* half-Heusler PtMnSb, (331) surface: r2SCAN surface energy 1.1 J/m2
* Sn3GaNb12 (space group #47): r2SCAN root-mean-square Fermi velocity 2.08 10⁵ m/s, plasma frequency along a 3.05 eV, plasma frequency along b 2.98 eV, plasma frequency along c 3.09 eV
* YScSiO5 (space group C2/c), (11-1) surface: r2SCAN surface energy 1.2 J/m2
* ScYS2 (space group #166): PBEsol magnetic moment 0.0 μB/atom
* Sc3Pt2In3 (space group P-62m), (21-31) surface: r2SCAN surface energy 1.4 J/m2
* Sn3Se4 (space group #55): r2SCAN shear modulus 11 GPa, Young's modulus 26 GPa
* Al2CuMn (space group #139): r2SCAN, for the best-conducting or the mean polarisation (remark: above a zero of ε1 at 0.70 eV that is too damped to count) energy of the lowest plasmon for the best-conducting or the mean polarisation 17.40 eV
* Pd(HF2)F4 (space group C2/c): HSE06 theoretical band gap 1.7 eV